Calculated properties

1. CaNiSi3 in I4mm, (100) surface, 8.1 Å film: LDA (remark: doubtful: it includes the strain energy of another functional's geometry) surface energy 1.34 J/m2
2. (11-20) ordered In0.5Ga0.5O surface in No. 166, 4.5 Å thin film: r2SCAN surface energy 1.39 J/m2
3. Cr4AlGeC2 in P-6m2, (11-20) surface, 7.1 Å film: PBEsol surface energy 2.64 J/m2
4. ScPd2Ga in P63/mmc, (10-10) surface, 7.4 Å film: HSE06 (remark: doubtful: it includes the strain energy of another functional's geometry) surface energy 1.68 J/m2
5. (010) double perovskite La2ZnIrO6 surface, 8.6 Å thin film: PET-OMat-S (machine-learned potential) surface energy 1.12 J/m2
6. (11-20) CaLaPTe surface in No. 160, 6.5 Å thin film: HSE12 (remark: doubtful: it includes the strain energy of another functional's geometry) surface energy 0.99 J/m2
7. monoclinic NaSbS2 in C2/c, (001) surface, 11.3 Å film: PBEsol+D3 (remark: doubtful: it includes the strain energy of another functional's geometry) surface energy 0.44 J/m2
8. (101) GdFe2B2 surface in No. 139, 13.4 Å thin film: HSE06 (remark: doubtful: it includes the strain energy of another functional's geometry) surface energy 1.41 J/m2
9. MnRuIrGe in F-43m, (110) surface, 4.2 Å film: r2SCAN (remark: doubtful) surface energy 1.90 J/m2
10. (11-20) Ti2CAs surface in No. 166, 9.5 Å thin film: HSE06 (remark: doubtful: it includes the strain energy of another functional's geometry) surface energy 1.95 J/m2
11. (001) ScCuSe2 surface in No. 12, 11.7 Å thin film: BEEF-vdW (remark: doubtful: it includes the strain energy of another functional's geometry) surface energy 0.25 J/m2
12. CoPd2 in C2/m, (100) surface, 14.5 Å film: PBEsol surface energy 2.09 J/m2
13. (100) MgCd2S2Se surface in No. 44, 4.1 Å thin film: PBEsol surface energy 0.40 J/m2
14. (010) ordered ZnS0.4Se0.2Te0.4 surface in No. 8, 6.0 Å thin film: LDA (remark: doubtful: it includes the strain energy of another functional's geometry) surface energy 0.55 J/m2
15. PdCuZnAl in F-43m, (110) surface, 10.6 Å film: rev-vdW-DF2 (remark: doubtful: it includes the strain energy of another functional's geometry) surface energy 1.37 J/m2
16. (100) NbW2Mo8 surface in No. 12, 11.2 Å thin film: PBEsol surface energy 3.82 J/m2
17. LaRhP in I41md, (110) surface, 5.8 Å film: HSEsol+SOC (remark: doubtful: it includes the strain energy of another functional's geometry) surface energy 1.28 J/m2
18. (100) ScGa surface in No. 63, 15.8 Å thin film: PBEsol surface energy 1.64 J/m2
19. (100) TiCo5 surface in No. 65, 7.0 Å thin film: BEEF-vdW (remark: doubtful: it includes the strain energy of another functional's geometry) surface energy 2.52 J/m2
20. (110) MgCu2SiS2Se2 surface in No. 42, 5.5 Å thin film: HSE06 surface energy 0.45 J/m2
21. Sr2NbN3 in C2/c, (001) surface, 6.2 Å film: PBEsol surface energy 0.93 J/m2
22. (110) Hf3Zr2CN4 surface in No. 107, 9.1 Å thin film: PBEsol surface energy 1.66 J/m2
23. (100) In2AlAsSb2 surface in No. 119, 6.6 Å thin film: r2SCAN+rVV10 surface energy 0.68 J/m2
24. LiBaGaP2 in C2/m, (110) surface, 7.6 Å film: HSE06 surface energy 0.89 J/m2
25. LaRuGe3 in I4mm, (100) surface, 4.4 Å film: r2SCAN+SOC (remark: doubtful: it includes the strain energy of another functional's geometry) surface energy 1.18 J/m2
26. (110) Zr3Ga7 surface in No. 12, 7.7 Å thin film: PBEsol surface energy 1.54 J/m2
27. ScZn2Ga2 in I4/mmm, (100) surface, 7.8 Å film: r2SCAN+rVV10 surface energy 1.57 J/m2
28. (110) Sc4Pd5Ag surface in No. 123, 4.7 Å thin film: HSE06 (remark: doubtful: it includes the strain energy of another functional's geometry) surface energy 1.18 J/m2
29. (100) CaAg2SnS4 surface in No. 121, 12.2 Å thin film: r2SCAN surface energy 0.66 J/m2
30. (100) Y5PtSe4 surface in No. 139, 4.0 Å thin film: PBEsol surface energy 1.10 J/m2
31. HfPd6Zn5 in Cmmm, (010) surface, 6.0 Å film: HSE12 (remark: doubtful: it includes the strain energy of another functional's geometry) surface energy 1.37 J/m2
32. (10-10) LaCuIn surface in No. 189, 12.9 Å thin film: r2SCAN+SOC (remark: doubtful: it includes the strain energy of another functional's geometry) surface energy 1.13 J/m2